Simulation summary

r²SCAN gives a VRh3 contact on 4H-SiC(0001) an interfacial energy of 0.48 J/m^2.
r²SCAN predicts that a Ni2In3 contact on 3C-SiC(001) has an interfacial energy of 1.85 J/m^2.
r²SCAN gives a ScCu2Ga contact on GaN(0001) an interfacial energy of -0.19 J/m^2.
r²SCAN predicts that a PtGe2 contact on GaN(000-1) has an interfacial energy of 1.45 J/m^2.